{"compound": "TiTaW3", "space_group": "#42", "method": "r2SCAN+rVV10", "remark": "doubtful: it includes the strain energy of another functional's geometry", "energy of formation [eV/atom]": 0.0}
{"compound": "Y3CuO", "space_group": "#127", "method": "AM05", "remark": "doubtful: it includes the strain energy of another functional's geometry", "energy of formation [eV/atom]": -1.2}
{"compound": "SnIn2Se4", "space_group": "R-3m", "system": "R-3m order with 20% unlike pairs", "method": "r2SCAN+rVV10", "energy of formation [eV/atom]": -0.6}
{"compound": "Mo3Co3Ni2", "space_group": "#25", "method": "GGA-PBEsol", "energy of formation [eV/atom]": 0.1}
{"compound": "Nb2S2SeTe", "space_group": "#6", "method": "r2SCAN+rVV10", "energy of formation [eV/atom]": -1.0}
{"compound": "SbGa4NAs4", "space_group": "#160", "method": "HSE", "energy of formation [eV/atom]": -0.2}
{"compound": "ZrTi2Pt3Si3", "space_group": "P3m1", "method": "r²SCAN", "energy of formation [eV/atom]": -1.1}
{"compound": "CoPtNi2Si5", "space_group": "P3m1", "method": "RPA@r2SCAN", "energy of formation [eV/atom]": -0.2}
{"compound": "NbSn", "space_group": "#166", "method": "GGA-PBEsol", "energy of formation [eV/atom]": 0.0}
{"compound": "Hf4ZrS9Se", "space_group": "#156", "method": "rev-vdW-DF2", "energy of formation [eV/atom]": -1.7}
{"compound": "MnFeCo3Ni3", "space_group": "#38", "method": "rMS-RPBEl", "remark": "doubtful: it includes the strain energy of another functional's geometry", "energy of formation [eV/atom]": -0.1}
{"compound": "Ca2AlGaN2", "space_group": "I-4m2", "method": "PET-MAD-S 1.6 (machine-learned potential)", "energy of formation [eV/atom]": -0.9}